wurtzite Al0.75Sc0.25N with 8.33% Ti on the cation sublattice and 8.33% C on the anion sublattice, zero pressure, single Al32Sc12Ti4C4N44 SQS realization, uniform (no nucleation or domain walls) switching through the layered hexagonal structure; r²SCAN+rVV10 (remark: this method missed its lab check; real films switch at far lower fields); ideal coercive field from the steepest point of the switching energy profile, forward: 13.1 MV/cm; backward-switching intrinsic E_c, from the steepest gradient of the energy–polarization path: 9.7 MV/cm
HfZrO4 in Pc, Sc on Hf's site next to Ta on Hf's site, an ordered alloy, in its lowest form at each charge; HSE (remark: the supercell may bias an open shell's anisotropy; not checked against measurements); change in formation energy per unit tensile biaxial strain in the (001) plane for charge state +1 with the Fermi level at the valence band maximum: 68 meV/%; formation energy strain slope, uniaxial tension ∥ [100], q = +1, E_F − E_VBM = 0: 9 meV/%
surface-hydroxylated anatase TiO2(001) (4.7 OH_t/nm²), surface O atom (bonded to Ti, and to Ti of the adsorbate; accepting an H bond from O; 0.1 Å below the adsorbate-free surface's top heavy atom; one of 2 alike) beside the adsorbed product of the step O-H* + O-Ti(NEtMe)3* → (O)2Ti(NEtMe)2* + HNEtMe (earlier: Ti(NEtMe)4 binds at O-H and loses NEtMe as HNEtMe), adsorbed at an areal density of 0.78/nm²; r²SCAN+rVV10 (remark: the real surface's full reconstruction is left out; the product may have lower forms); oxygen–titanium bond length: 1.81 angstrom; d(O–Ti_ads): 1.91 angstrom; r(H···A) as hydrogen-bond acceptor from O–H: 1.62 angstrom
shorted metal-ferroelectric-metal structure of Pca2_1 Hf0.5Zr0.5O2(001) with V(110) as top and bottom electrodes, 8 cation planes thick, ordered alloy, bcc V strained to fit the film, abrupt single-domain model, polarization counted from cubic fluorite, polarized from bottom to top, with one O moved from the film's outermost layer into the electrode at the top interface, one per 79 Å², neutral cell, planes counted from the interface that the polarization points away from; r²SCAN+rVV10 (remark: not checked against measurements); mean cation Bader charge q_Bader in cation plane 1: 2.35 e; mean cation Bader charge q_Bader in cation plane 2: 2.67 e; mean cation Bader charge q_Bader in cation plane 3: 2.67 e; mean cation Bader charge q_Bader in cation plane 4: 2.67 e; mean cation Bader charge q_Bader in cation plane 5: 2.67 e; mean cation Bader charge q_Bader in cation plane 6: 2.67 e
amorphous InGaZnO4 with a low mass density of 4.75 g cm⁻³, O atom (neighbours Ga at 1.96 Å (which has 4 O), In at 2.19 Å (5 O), In at 2.21 Å (5 O), In at 2.25 Å (5 O); 2.71 Å from the defect) at an O vacancy (charge +2; the missing O was bonded to 2 In, 1 Ga and 1 Zn; nearest metals Ga at 2.1 Å, In at 2.2 Å, In at 2.7 Å, Zn at 2.9 Å and Ga at 3.1 Å), broadened by 1 eV, energy scale aligned to the experimental peak of ZnO; r²SCAN with a full core hole (remark: not checked against measurements; a learned potential made the glass; includes a lasting rearrangement of the glass); O K-edge XAS peak cross-section (1st of 3 peaks): 1.48 Mb; X-ray absorption cross-section σ at the 2nd of 3 O K-edge peaks: 0.80 Mb; σ_peak (O K-edge XAS, peak 3 of 3): 0.53 Mb
Co(tmeda)Cl2/AlCl3/H2 thermal ALD of CoAl on Al/Co-terminated CoAl(110), doses: 10 Pa for 2 s then 100 Pa for 10 s then 100 Pa for 10 s, with 5 s purges, tmeda: tetramethylethylenediamine; a mean-field microkinetic model on RPBE//rev-vdW-DF2 (worse than guessing on published processes) (remark: this model missed its lab check; the model has no sink for the precursor's carbon, so any that stays limits growth; no growth of CoAl, with solid AlN favoured; that may be false, as this functional puts deposition too far uphill); net growth per cycle (GPC) of Al at 100 °C: 0.00 atoms/nm²; net growth per cycle (GPC) of Co at 100 °C: 0.00 atoms/nm²
tantalum diboride (TaB2) in P6/mmm, vacancy-mediated migration of silicon, occupying the Ta lattice site, associated with a missing Ta atom; PBEsol on r²SCAN geometries (remark: not checked against measurements; the host rearranges differently round the pair and the lone vacancy); vacancy–solute binding energy, positive for attraction: 0.56 eV
Ce-doped orthorhombic Pbcn HfO2 with 12.5% of cation sites doped, lattice-matched to the polar phase's (111) plane under +2% biaxial strain, own minimum-energy orientation, cation disorder from a single Hf28Ce4O64 SQS; GGA-PBEsol (remark: not checked against measurements); total energy difference with respect to the Pca2_1 ferroelectric film: 37.6 meV per formula unit
Si44O66 model of amorphous SiOₓ with x = 1.5, reaction Si-Si + HCl → Si-Cl + H-Si of one molecule with one Si-Si bond, at one 2.38 Å bond picked for a low transition state, with the attacked Si bonded to 3 O and 1 Si, and the leaving Si to 2 O and 2 Si at angles of 108°, 108° and 115° to the bond, in the product; r²SCAN+rVV10 (remark: the glass is a bond-switching model); net Bader charge of the silicon atom under attack: 3.21 e; Bader charge on the leaving Si atom: 2.47 e; Bader charge of the chlorine from the molecule: -0.76 e; Bader effective charge of the H atom that undergoes transfer: -0.67 e
amorphous In-Ga-Zn oxide (In:Ga:Zn = 1:3:6), Zn atom (bonded to 5 O; 3.82 Å from the defect) at interstitial H (charge +1; as a hydroxyl; nearest metals Ga at 2.4 Å, Zn at 2.6 Å, Zn at 2.6 Å, Ga at 2.8 Å and Zn at 3.1 Å); LAK on r²SCAN geometries (remark: such values missed their lab check; a learned potential made the glass); C_Q(⁶⁷Zn): -27.9 MHz
Ru(0001) with no preadsorbed species, band of the symmetric C-H stretch of CH3 bonded to C (one mode per cell) at the reacting site before the step Et* → CH2=CH2* + H* (earlier: Et is adsorbed alone), simulation cell of 1.0 nm²; rev-vdW-DF2 (remark: such values missed their lab check in r2SCAN+rVV10); harmonic frequency: 2914 cm⁻¹
one HF molecule on free-standing graphene with an N_4V_2 defect (a divacancy whose 4 rim atoms are N), at the penetration transition state; r²SCAN+rVV10; centre-of-mass height above the mid-plane of the sheet: 0.04 angstrom; COM-to-defect-center distance projected onto the sheet plane: 0.15 angstrom; acute angle between the line from the molecule's F to its H and the sheet's normal: 67 degrees; net Bader charge on the molecule: 0.01 e; minimum H(molecule)–N(membrane) separation: 1.24 angstrom; molecular F-H bond length: 1.060 angstrom